neutral Lu atom interacting with a second neutral Lu atom in vacuum, in the lowest electronic state located by scalar-relativistic r2SCAN → ε_HOMO(R = 0.9 Å) -4.16 eV, ε_HOMO(R = 1 Å) -4.71 eV, ε_HOMO(R = 1.1 Å) -3.61 eV, ε_HOMO(R = 1.2 Å) -3.38 eV, ε_HOMO(R = 1.3 Å) -3.43 eV, ε_HOMO(R = 1.4 Å) -3.21 eV